Calculated properties

At the r2SCAN on HSE06 geometries level, Al on Si's site next to In on Si's site in diamond cubic Si (Fd-3m) (charge -1, spin 1/2, about C3v symmetry, nucleus: Si with 4 Si at 2.35 to 2.36 Å, 7.92 Å from the atom with the most spin, mean of 3 alike) shows a net spin within the atom's Voronoi cell of 0.014 electrons.
According to r2SCAN on HSE06 geometries, a complex of substitutional P on the Si site and a Si vacancy defect in 4H-SiC (4H polytype, charge -1, spin 1, on the hexagonal site of Si and the quasi-cubic site of Si, about Cs symmetry, nucleus: C with 3 Si at 1.82 to 1.83 Å, with the most spin, mean of 2 alike) has a net spin within the atom's Voronoi cell of 0.573 electrons.